Simulation summary

TaNbMoP3 (No. 174) by r²SCAN → near-Fermi-level density of states (DOS, window half-width ≈ 0.2 eV) 0.414 states/eV per atom
Si2GeSn (P-4m2), -1.5% biaxial strain in the (001) plane by MACE-MPA-0 (machine-learned potential) → volume 24.2 Å^3/atom